First-principles data

[PBEsol (partly with r2SCAN force constants) + T-matrix and Boltzmann transport] 4H-SiC (space group P63mc), Sb on C's site, 4H polytype, hexagonal (h) C site, neutral, 1 unpaired electron, 1e20 defects/cm³ (remark: the same calculation in r2SCAN missed its lab check; leaves out scattering by the defect's spin or reorientation; from a small supercell, whose images affect the defect strongly; sensitive to a small gap between the defect's levels): lattice thermal conductivity at 300 K (perpendicular to c) = 128 W/(m K), lattice thermal conductivity at 300 K (along c) = 120 W/(m K)